Formula & Case & Functional & Remark & Isotropic ¹⁷O hyperfine coupling [MHz] & Principal ¹⁷O hyperfine value (smallest in size) [MHz] & Principal ¹⁷O hyperfine value (middle in size) [MHz] & Principal ¹⁷O hyperfine value (largest in size) [MHz] \\
\hline
amorphous InGaZnO4 & O atom (neighbours Ga at 1.79 Å (which has 3 O), Zn at 1.97 Å (5 O), Zn at 2.00 Å (5 O); 2.6 Å from the defect) at an O vacancy (charge +1; the missing O was bonded to 1 In, 1 Ga and 2 Zn; nearest metals Ga at 1.9 Å, Zn at 2.0 Å, In at 2.5 Å, Zn at 2.6 Å and Zn at 3.3 Å) & HSE06 on r²SCAN geometries & not checked against measurements; a learned potential made the glass; it may ionize in a larger cell; this form is never the stable one in HSE06 & -58.1 & -46.1 & -46.8 & -81.4 \\